tetragonal UW4C4 (#87) by r²SCAN => atomic volume 12.3 Å³ per atom
Ir2SnP2Te (Pc) by HSE06 => computed band gap Eg 0.53 eV
orthorhombic Cs2Zn3Se4 (#72) by HSE06 => net magnetization 0.00 μB per atom
trigonal LaGaTeO6 (#149) by r²SCAN => atomic volume 13.4 Å³ per atom